First-principles data

Compound	Symmetry	Method	Bulk modulus K [GPa]
Y8Ca	I4/mmm	PET-MAD-S 1.6 (machine-learned potential)	33